{"formula": "dissociation of adsorbed Si₃H₈ into SiH₃SiHSiH₃* and H* on the Co/Si-terminated (100) surface of CoSi at a Cp precoverage of 1.9 nm⁻²", "case": "surface cell area 1.56 nm²", "xc": "harmonic transition-state theory on rev-vdW-DF2", "remark": "this method missed its lab check on clean surfaces' barriers; an adsorbate has partly split; an adsorbed state may be short-lived; it may split as it lands", "log10 of the forward rate constant in s⁻¹ at 200 °C": 10.4, "log10 of the forward rate constant in s⁻¹ at 300 °C": 11.0, "log10 of the forward rate constant in s⁻¹ at 400 °C": 11.4}
{"formula": "amorphous SiO2 with 4.1 OH per nm²", "case": "band of the O-H stretch of hydrogen-bonded OH bonded to Si (one mode per cell) at the reacting site after the step O-H* + SiMe3Cl → O-SiMe2Cl* + CH4, 1.5 nm² cell", "xc": "r2SCAN+rVV10", "remark": "such values missed their lab check in r2SCAN+rVV10; one small patch, and a learned potential made the glass; the product may have lower forms; rough for a hydrogen-bonded group", "anharmonic frequency (Morse estimate) [1/cm]": 3358}
{"formula": "Ta5N6", "sg": "P63/mcm", "case": "C migration by the interstitial mechanism, at rest C takes a site of N and pushes that atom out, in the slowest direction, along [001]", "xc": "r2SCAN + harmonic transition-state theory", "remark": "not checked against measurements; the real crystal is probably full of vacancies, unlike this ideal one; most of the impurity would be trapped at vacancies, so a measured diffusivity would be lower", "log10 of the diffusion coefficient in m²/s at 100 °C": -54.1, "log10 of the diffusion coefficient in m²/s at 400 °C": -32.6, "log10 of the diffusion coefficient in m²/s at 800 °C": -22.6, "activation energy for diffusion from the Arrhenius slope at 400 °C [eV]": 3.57, "base-10 logarithm of the Arrhenius prefactor for diffusion in m²/s at 400 °C": -5.8}
{"formula": "V_O + N near the interface of a-HfO₂ on a-InGaZn₄O₇", "case": "depth in a-HfO₂ = 0.2 Å, relative to interface 1", "xc": "r2SCAN", "remark": "one site in one model; the defect moves or rebonds away from this site; a lower structure may be missing; the passivant doesn't stay bonded at the defect; a nearby site is lower; a lower state of another sort isn't counted; includes a wider rearrangement of the stack; not checked against measurements", "binding energy of N relative to a free N atom (positive if bound), Fermi level at the VBM of amorphous InGaZn₄O₇ [eV]": 4.75, "E_bind of N (isolated-atom reference, positive = stable against loss of the atom), EF at mid-gap of amorphous InGaZn₄O₇ [eV]": 2.77}
{"formula": "a-In–Ga–Zn–O with cation ratio In:Ga:Zn = 4:1:1", "case": "O atom (neighbours Zn at 1.96 Å (which has 4 O), In at 2.11 Å (5 O), In at 2.15 Å (4 O), In at 2.40 Å (5 O); 2.64 Å from the defect) at an O vacancy holding two H (charge 0; as two H on metals; the missing O was bonded to 3 In and 1 Zn; nearest metals In at 2.2 Å, Zn at 2.2 Å, In at 2.3 Å, In at 2.5 Å and Ga at 3.2 Å)", "xc": "r2SCAN ΔSCF", "remark": "not checked against measurements; a learned potential made the glass", "O 1s core-level shift (CLS) from the mean O binding energy in the pristine film [eV]": 0.07}
{"formula": "bare, unpassivated (111) Cu₂O", "case": "surface Cu atom (bonded to O, and to O of the adsorbate; 0.6 Å below the adsorbate-free surface's top heavy atom) beside intact adsorbed acetylacetone (enol), 0.81 nm⁻² coverage", "xc": "HSE06 ΔSCF on r2SCAN+rVV10 geometries", "remark": "its lab check passed, but had no case like this; another termination may be more stable; the surface is metastable, as it has a lower form; includes a rearrangement of the slab; less sure for a transition metal in a compound", "copper 2p3/2 core-electron binding energy shift (ΔCEBE) from the same level in the substrate [eV]": 0.28}
{"formula": "H-precovered AlN(0001)", "case": "reaction InCH3(g) + H* → InH(CH3)* (insertion in a surface bond) at a surface Al atom, 3/4 ML H, 1.00 nm² supercell", "xc": "r2SCAN+rVV10", "remark": "not checked against measurements; a lower path may exist", "energy barrier measured from the adsorbed state [eV]": 1.70, "transition-state energy relative to the separated reactants [eV]": -1.04}
{"formula": "gas-phase dissociative ionization e⁻ + YCp2(SiH3) → YCp(SiH3)⁺ + Cp + 2 e⁻", "xc": "r2SCAN-D4//ωB97X-D3(BJ)", "remark": "not checked against measurements", "thermochemical threshold at 0 K [eV]": 10.04}
{"formula": "beta-Ga₂O₃ (010) (clean surface)", "case": "surface Ga atom (bonded to 5 O; 1.7 Å below the adsorbate-free surface's top heavy atom) beside intact adsorbed HfCl4, 0.73 nm⁻² coverage", "xc": "r2SCAN ΔSCF on r2SCAN+rVV10 geometries", "remark": "its lab check passed, but had no case like this; the surface is metastable, as it has a lower form; at best metastable, as a reacted form is lower; a bond of the surface opens", "gallium 2p3/2 core-electron binding energy shift (ΔCEBE) from the same level in the substrate [eV]": 0.40, "initial-state component of the Ga 2p3/2 binding energy shift with respect to the substrate line [eV]": 0.45, "screening component of the substrate-referenced gallium 2p3/2 binding-energy shift [eV]": -0.05}
{"formula": "reaction Mo((CH3)3CN)2Cl2* + Zn* → Mo((CH3)3CN)2Cl* + ZnCl* on Mo(110) precovered with 14.3 Zn per nm²", "case": "surface cell area 1.75 nm²", "xc": "RPBE//rev-vdW-DF2", "remark": "the clean surface was searched harder than the layer", "change in transition-state energy from the clean surface, with both energies relative to the gas [eV]": 3.47}
{"formula": "bare TiN(100)", "case": "surface Ti atom (bonded to 5 N, and to N of the adsorbate; 0.2 Å above the adsorbate-free surface's top heavy atom) beside the adsorbed product of the step SiMe3(NHSiMe3) → SiMe3* + NHSiMe3*, coverage 0.86 per nm²", "xc": "r2SCAN on r2SCAN+rVV10 geometries", "remark": "the program warned about the relaxation's electronic state; the product may have lower forms", "ground-state Bader charge of Ti [e]": 1.97, "Bader charge of Ti with the core hole (hole charge included) [e]": 1.60}
{"formula": "polar orthorhombic (Pca21) HfO₂ with Y on 3.12% of the cation sites and P on 3.12% of the cation sites", "case": "cell relaxed to zero stress, single Hf₃₀YPO₆₄ SQS, lowest-energy polarization inversion path found with no imposed uniformity, 32 f.u.", "xc": "r2SCAN+rVV10", "volume per cation site at the transition state [Å3]": 33.29, "calculated electronic band gap (at the transition state) [eV]": 4.42}
{"formula": "Si", "case": "(Se_Si–Oᵢ) defect complex, ground-state structure at each charge state q", "xc": "HSE06", "E_f(strained) − E_f(unstrained) for q = +1 at EF = E_VBM, hydrostatic ΔV/V0 = -1.5% [meV]": 152, "E_f(strained) − E_f(unstrained) for q = +1 at EF = E_VBM, hydrostatic ΔV/V0 = +1.5% [meV]": -151, "E_f(ε) − E_f(0) for charge state q = +1 with EF at the VBM, biaxial strain ε = -2% in the (001) plane, most favorable orientation [meV]": 272, "E_f(ε) − E_f(0) for charge state q = +1 with EF at the VBM, biaxial strain ε = +2% in the (001) plane, most favorable orientation [meV]": -131, "E_form(ε = -1%) − E_form(ε = 0), uniaxial σ ∥ [110], q = +1, EF = EV, lowest-energy orientation [meV]": 75, "E_form(ε = +1%) − E_form(ε = 0), uniaxial σ ∥ [110], q = +1, EF = EV, lowest-energy orientation [meV]": -94}
{"formula": "ferroelectric Pca2_1 Hf₀.₅Zr₀.₅O₂(001) film sandwiched between W(110) electrodes under short-circuit conditions", "case": "8 cation planes thick, ordered alloy, bcc W strained to fit the film, abrupt single-domain model, polarization counted from cubic fluorite, with Mo in place of all the outermost cations and 1 O added for each outermost cation at its top interface, polarized toward the top interface", "xc": "PBEsol on r2SCAN+rVV10 geometries", "remark": "not checked against measurements", "out-of-plane electric field in the film (negative when opposite to the polarization) [MV/cm]": 3.3}
{"formula": "the reaction Rh(EtCp)(cod)* → Rh(EtCp)* + cod* on Rh(211) precovered with 7.9 NH per nm²", "case": "1.78 nm² cell, cod: 1,5-cyclooctadiene", "xc": "harmonic transition-state theory on optB88-vdW//rev-vdW-DF2", "remark": "the same calculation in rev-vdW-DF2 missed its lab check on clean surfaces' barriers; DFT didn't follow the whole path; may be too fast, as any rise to the separated fragments isn't counted", "log10 of the forward rate constant in s⁻¹ at 200 °C": -4.8, "log10 of the forward rate constant in s⁻¹ at 300 °C": -1.6, "log10 of the forward rate constant in s⁻¹ at 400 °C": 0.7, "log10 of the reactive uptake coefficient at 300 °C, excluding site blocking by the layer": -10.1}
{"formula": "gas-phase SiH₃N(CH₃)₂ + H₂O₂ ⟶ SiH₂(N(CH₃)₂)(OOH) + H₂", "xc": "PBE0-D3(BJ)//ωB97X-D3(BJ)", "ΔrH(298 K) [kJ mol⁻¹]": -89.2}
{"formula": "aqueous SiF₃-OSi(OH)₃ + HF₂⁻ reaction (Si–O cleavage, SiO₂ cluster model)", "case": "2 extra explicit H2O, [etchant] = 1 M, associative pathway", "xc": "LC-ωPBE-D3(BJ)/SMD//B3LYP-D4", "remark": "this method missed its lab check", "Gibbs free energy of association of the separated reactants into the reactant complex at 25 °C [kJ mol⁻¹]": 2.1, "Gibbs free energy of the first intermediate (adduct) relative to the separated reactants at 25 °C [kJ mol⁻¹]": -27.7, "relative Gibbs energy of TS2 (Si-F formation and H transfer, 25 °C, separated reactants = 0) [kJ mol⁻¹]": 3.9, "G(INT2, adduct) − G(separated reactants) at 25 °C [kJ mol⁻¹]": -18.1, "G(INT3, adduct) − G(separated reactants) at 25 °C [kJ mol⁻¹]": -36.4, "Gibbs free energy of the fourth transition state (Si-O bond cleavage) relative to the separated reactants at 25 °C [kJ mol⁻¹]": -16.0}
{"formula": "Mo₂C", "sg": "Pbcn", "case": "S trapped at a vacancy of Mo, S in a Mo vacancy surrounded by 4 Mo and 2 C, C host atoms displaced from ideal sites, vacancy creation included, S supplied by H₂S decomposition to H₂, removed Mo to pure Mo", "xc": "r2SCAN", "remark": "not checked against measurements", "heat of solution without zero-point correction [eV]": 2.85, "heat of solution with zero-point correction [eV]": 2.76}
{"formula": "free-standing single layer of 1T-SnS₂ with one adsorbed cobalt atom", "xc": "HSE06", "remark": "such sites, shapes and spins missed their lab check", "Co height above the top atomic layer in charge state +1 [Å]": 0.44, "Co Bader charge, charge state +1 [e]": 0.68, "μ_spin, net, at charge 0 [μ_B]": 3, "nearest-neighbor Co–S distance in charge state 0 [Å]": 2.30, "Co height above the top atomic layer in charge state 0 [Å]": 0.39, "Co Bader charge, charge state 0 [e]": 0.76}
{"formula": "1,3-CHD on Ru(0001) with 7.9 preadsorbed CO per nm²", "case": "1.02 nm² cell, chd: 1,3-cyclohexadiene", "xc": "r2SCAN+rVV10//rev-vdW-DF2", "remark": "the same calculation in rev-vdW-DF2 missed its lab check on clean surfaces", "adsorption energy, with more negative values meaning stronger binding [eV]": -2.11, "shift in adsorption energy vs. the clean surface (positive if weaker) [eV]": 0.78}
{"formula": "(011̄2) InF₃ surface", "case": "ligand transfer F* + HBr → Br* + HF, which hands Br to a top In atom (originally bonded to 6 F), 1.17 nm² surface cell", "xc": "rev-vdW-DF2//r2SCAN+rVV10", "remark": "not checked against measurements", "energy of the lowest-energy bound state located relative to the separated reactants [eV]": -1.58, "reaction energy from the most stable bound state found to the separated products [eV]": 1.05}
{"formula": "product complex for the gas-phase ligand-exchange reaction Pt(CH₂CHCH₂)₂ + GeH₄ → PtH(CH₂CHCH₂) + GeH₃CH₂CHCH₂", "case": "spin-zero state", "xc": "PW6B95-D3(BJ)//ωB97X-D3(BJ)", "remark": "not checked against measurements", "relative enthalpy at 298 K (vs. separated reactants) [kJ mol⁻¹]": -29.9}
{"formula": "bixbyite In₂O₃", "sg": "Ia3̄", "case": "Re_In defect, In site with O coordination number 6 and average bond distance 2.19 Å, supercell moment 1 μB for charge +3, 2 μB for charge +2", "xc": "HSE06", "remark": "the host also self-traps holes; such values missed their lab check", "emission FWHM at 0 K for hole capture in charge state +2 [eV]": 0.47}
{"formula": "4H-SiC(000-1), with one H on each top C atom", "case": "etch step (*Si)3CH + O(g) → (*Si)3C• + OH(g) (O• taking H), 0.98 nm² cell", "xc": "r2SCAN+rVV10", "remark": "on the hexagonally stacked one of this polytype's two terraces", "r(O-H) at the TS, bond formed [Å]": 1.58, "C-H separation at the saddle point (bond broken in the reaction) [Å]": 1.15, "lower bound on the imaginary frequency of the transition state [1/cm]": 122}